Simulation summary

* K3CrO4 (Fmm2): HSE06 (remark: the magnetic order is undecided) highest magnetic moment on any atom 0.77 μ_B, volume magnetization μ0M 0.00 T, E(lowest non-FM order) − E(FM) 0.0 meV per magnetic atom